formula; space group; case; theory; remark; solution enthalpy at the solid solubility limit [eV]; volume change [Å³ per solute atom]
tetragonal Ca₂Pd₅Cu₂In; P4/mbm; dilute solid solution of zinc; r²SCAN; it replaces Cu; 0.03; 2.0